First-principles data

MoTaC (P3m1, no. 156) was studied in r²SCAN, where its resistivity times mean free path along worst axis equals 12.2 ×10⁻¹⁶ Ω m².
Ta6Mo5Co (Immm) was studied in r²SCAN, where its resistivity times mean free path along worst axis equals 15.6 ×10⁻¹⁶ Ω m².
Within r²SCAN, Sm3Co2Ge4 (C2/m) is found to have a resistivity times mean free path along worst axis of 52.3 ×10⁻¹⁶ Ω m².
Cu6ZnIn (Pmm2) was studied in r²SCAN, where its resistivity times mean free path along worst axis equals 9.78 ×10⁻¹⁶ Ω m².